Calculations on ZnAuZr2 (Fmmm) with PET-OMAD-S (machine-learned potential) yield a volume of 18 Å³/atom.
Calculations on a neutral P-on-S antisite (site 2 of 3) in a sheet of AgP2VS6 (20-atom cell) with r²SCAN (remark: not the ground state) yield a density of states within about 0.4 eV of the Fermi level of 0.230 states/eV per atom, a spin polarisation near the Fermi level of 35.92 %, a net spin moment of the cell of 3.07 μB and a largest spin moment on one atom of 1.857 μB.
Calculations on neutral Va_Ga (site 3 of 6) in Ga6InP3As4 (P1) (28-atom cell, from the pure elements) with HSE06 (remark: doubtful: it includes the strain energy of another functional's geometry) yield a formation energy of 4.5 eV.
With HSEsol, we obtain for CoRuMgSi (F-43m) a density of states within about 0.4 eV of the Fermi level of 0.253 states/eV per atom.